DFT results

VFe4AlSi2 (R-3m), substitutional molybdenum on the vanadium site (Mo_V), 1 in 4 by LDA (remark: doubtful: the moment doesn't fit the electron count, so bands are partly filled on this k-mesh) → total magnetic moment per cell 0.777 μ_B, highest spin moment of any atom 0.077 μ_B
(010)-oriented Mg3SeTe2 surface (Cc), 20.0 Å film by WC → electron affinity (EA) 3.2 eV